| Compound | Symmetry | Case | Method | Work function Φ [eV] |
|---|---|---|---|---|
| Ti4CoBi2 | I4/mcm | (101) surface, 4.4 Å film | PBEsol | 4.15 |
| Zr2Ni2Sb | - | (100) film, about 10 Å thick (on the ordered crystal's own axes) | rMS-RPBEl | 3.36 |
| tetragonal SrAuCuGe2(1 0 0) slab | I-4m2 | t_film = 6.5 Å | LDA | 3.81 |
| tetragonal Ti4SiBi2(1 0 1) slab | I4/mcm | t_film = 6.6 Å | PBEsol | 3.82 |
| CuGaGe | F-43m | (110) surface, 10.2 Å film | r2SCAN | 4.60 |
| monoclinic PdNi2Sn4(0 0 1) slab | C2/m | t_film = 10.1 Å | r²SCAN+rVV10 | 4.43 |
| rhombohedral Au2Ag3(0001) slab | R-3m | t_film = 11.8 Å | PBEsol | 4.71 |
| Zr2TaFe | - | (110)-oriented film, ~9 Å thick, outermost Fe replaced by Mn | r2SCAN | 4.01 |